DFT results

## ordered In0.5Ga0.5Al4N2P3 in Cm
MACE-MPA-0 (machine-learned potential) results
Voigt–Reuss–Hill shear modulus: 39.66 GPa
aggregate Young's modulus Y (VRH): 104.5 GPa
Γ-point frequency of the computational cell's topmost phonon branch: 652.6 cm-1
enthalpy of mixing ΔH_mix from the R3m end members InAl4N2P3 and GaAl4N2P3: -4.728 meV atom⁻¹
ν (Hill average): 0.317
Vickers hardness (empirical model): 5.988 GPa